First-principles data

MoSeTe (P63mc) by B3PW91 => calculated smallest direct gap 2.255 eV
potassium barium tin oxide (K2BaSnO4) (C2/m, monoclinic) by PBE => calculated smallest direct gap 1.910 eV